Simulation summary

Calculations on MoO2Cl2 adsorbed on TiN(111):NH (one NH in each N site of the next layer to grow) (supercell area of 0.93 nm²) with r2SCAN+rVV10 (remark: crowded by its periodic images; the adsorbed molecule is an ion) yield a nearest-neighbor distance from the molecule's O to surface H of 2.18 Å, a nearest-neighbor distance from the molecule's Cl to surface H of 2.59 Å and a net QTAIM (Bader) charge of the adsorbed species of -0.63 e.